First-principles data

formula & symmetry & case & functional & remark & result \\
\hline
ZnLaPt & P4/nmm & - & r2SCAN & - & resistivity from phonons at 300 K (in the basal plane) 25.85 μΩ cm; resistivity from phonons at 300 K (along c) 97.22 μΩ cm; electron-phonon coupling constant λ 0.592; electrons' mean free path at 300 K 4.441 nm \\
O6 Pb1 Sn1 Ti2 & Amm2 & - & mBEEF & - & energy of formation -2.51 eV per atom \\
La1 N2 Ni2 Sr1 & P-4m2 & - & r2SCAN+SOC & - & density of states within about 0.2 eV of the Fermi level 0.262 states/eV per atom; largest spin moment on one atom 0.410 μB; largest orbital moment on one atom, in size 0.033 μB \\
Fe9 Ge1 & C2/m & - & LDA & - & computed band gap 0.00 eV \\
Ga1 Ni6 Si1 & P4/mmm & - & HSE06 & - & net moment 0.37 μB per atom \\
Bi1 Li1 Ru1 Zr1 & F-43m & - & PBEsol & doubtful & static permittivity 37.2 \\
Pb4 Sn1 Te5 & C2/m & - & PBEsol & without LO-TO splitting & top optical phonon 110 cm⁻¹ \\
Al2 S3 & C2/m & - & PBEsol & without LO-TO splitting & top optical phonon 489 cm⁻¹ \\
Be3 Hg1 S3 Se1 & P3m1 & - & SevenNet-0+D3(BJ) (machine-learned potential) & - & lowest optical phonon at the zone centre (negative if imaginary) 36.30 cm⁻¹ \\
Cs1 I6 K1 La1 Rb1 & R3 & - & LDA & - & elastic constant C33 11.45 GPa; elastic constant C44 3.55 GPa; highest zone-centre vibration of the computed cell 144.4 cm⁻¹; Poisson's ratio (Hill average) 0.371; longitudinal speed of sound in a polycrystal 1.755 km/s; transverse speed of sound in a polycrystal 0.796 km/s \\
Al4 As1 P3 & R3m & - & GFN1-xTB (tight binding) & - & lowest optical phonon at the zone centre (negative if imaginary) 55.47 cm⁻¹ \\
Co5 Zr1 & F-43m & - & PBEsol & - & elastic constant C44 90.33 GPa; largest spin moment on one atom 1.670 μB; Poisson's ratio (Hill average) 0.326; longitudinal speed of sound in a polycrystal 6.012 km/s; transverse speed of sound in a polycrystal 3.058 km/s; elastic Debye temperature 444.1 K \\
SrMgZn2Si2 & P-3m1 & - & PBEsol & without LO-TO splitting & top optical phonon 306 cm⁻¹ \\
GaAl2P3 & I-4m2 & -1% biaxial strain in the (001) plane & PET-MAD-S 1.6+D3(BJ) (machine-learned potential) & - & energy relative to the unstrained cell 1.634 meV/atom; mean in-plane stress, positive in tension -1.318 GPa \\
TaZr2Mn & Immm & - & r2SCAN & - & lowest optical phonon at the zone centre (negative if imaginary) 84.67 cm⁻¹ \\
monoclinic InVO4 & C2/m & - & r2SCAN0 & - & computed band gap 5.81 eV \\